monoclinic HfZrTiPd4As4 (Pm), Y substitutional on Zr, 1 out of 4 / PET-MAD-S 1.6 (machine-learned potential) / ΔE_sub: -0.45 eV
trigonal zirconium vanadium indium carbide (Zr3VIn2C2) (P3m1), B substitutional on C (next to 3 V and 3 Zr), 1 out of 8 / r²SCAN+D3(BJ)-ATM (remark: doubtful: the cells may be in different spin or electronic states, so their differences needn't come from the stated change) / ΔE_sub: 0.47 eV
double perovskite Ba2MgMoO6, Ca substitutional on Mg, 1 out of 4 / r²SCAN / ΔE_sub: -0.02 eV
monoclinic magnesium zinc gallium oxide (MgZnGa4O8) (C2/m), Si substitutional on Ga (4-fold site), 1 out of 8 / BEEF-vdW (remark: doubtful: it includes the strain energy of another functional's geometry) / ΔE_sub: -0.47 eV
cubic palladium selenide (PdSe2) (Pa-3), Na substitutional on Pd, 1 out of 8 / TM (remark: doubtful: it includes the strain energy of another functional's geometry) / ΔE_sub: -1.02 eV
Pd2NiSn4 (R-3m), Ga substituting for Sn (7-fold site), 1 in 16 / r²SCAN / ΔE_sub: -0.28 eV
orthorhombic Cu2SiSe3 (Imm2), Cl substitutional on Se (next to 3 Cu and 1 Si), 1 out of 15 / SOGGA / ΔE_sub: 0.41 eV
Mo4Cr3 (I4/mmm), Sb substituting for Cr (8-fold site), 1 in 15 / HSE (remark: doubtful) / ΔE_sub: 0.10 eV
monoclinic Ga2Al2As3Sb (Cm), Si substitutional on Sb (site 2 of 2), 1 out of 6 / PET-OMat-S (machine-learned potential) / ΔE_sub: 0.45 eV
LaNiBi (P63/mmc), Sb substituting for Bi, 1 in 12 / r²SCAN+rVV10 / ΔE_sub: -0.80 eV
W2TiSiC4 (P3m1), N substituting for C (next to 4 W), 1 in 16 / r²SCAN+rVV10 (remark: doubtful: it includes the strain energy of another functional's geometry) / ΔE_sub: -1.30 eV
orthorhombic Mo-Rh compound MoRh2 (Pnma), Pt substitutional on Rh (site 1 of 2), 1 out of 16 / r²SCAN / ΔE_sub: -0.18 eV
β-WB (Cmcm), Ga substituting for B, 1 in 14 / HSE / ΔE_sub: 3.40 eV
monoclinic calcium gallium nitride (Ca5Ga2N4) (P21/c), Mg substitutional on Ca (site 3 of 3), 1 out of 20 / r²SCAN+rVV10 / ΔE_sub: 0.89 eV
MnPd14Cu (P4/mmm), Pt substituting for Pd (site 4 of 5), 1 in 28 / LDA (remark: doubtful: it includes the strain energy of another functional's geometry) / ΔE_sub: -0.18 eV
tetragonal indium gallium arsenide (In6GaAs7) (I-4m2), Pb substitutional on In (site 1 of 3), 1 out of 12 / PET-OMAD-S (machine-learned potential) / ΔE_sub: 1.08 eV
Cu4O3 (I41/amd), Zn substituting for Cu (4-fold site), 1 in 16 / r²SCAN / ΔE_sub: -1.22 eV
monoclinic strontium cadmium phosphide (Sr3Cd2P4) (C2/m), Si substitutional on P (8-fold site), 1 out of 16 / GGA-PBEsol / ΔE_sub: 1.21 eV
triclinic In6Al2P5As3 (P1), Si substitutional on Al (next to 2 As and 2 P), 1 out of 4 / MACE-MPA-0+D3(BJ) (machine-learned potential) / ΔE_sub: 1.25 eV
tetragonal AgCuCdSnSe4 (I-4), Cl substitutional on Se, 1 out of 20 / rev-vdW-DF2 (remark: doubtful: it includes the strain energy of another functional's geometry) / ΔE_sub: -0.41 eV
monoclinic TiSi2C3 (Cm), Bi substitutional on Si (site 1 of 4), 1 out of 16 / LDA (remark: doubtful: it includes the strain energy of another functional's geometry) / ΔE_sub: 4.48 eV
B2 CoFe (Pm-3m), Au substituting for Fe, 1 in 16 / r²SCAN / ΔE_sub: 1.27 eV
monoclinic Ca-Y-Pt compound Ca2YPt9 (C2/m), Hf substitutional on Ca, 1 out of 6 / r²SCAN+D3(BJ) (remark: doubtful: it includes the strain energy of another functional's geometry) / ΔE_sub: 0.73 eV
trigonal Ir-Sn compound IrSn (P-3m1), W substitutional on Sn, 1 out of 18 / MACE-MPA-0 (machine-learned potential) / ΔE_sub: 1.13 eV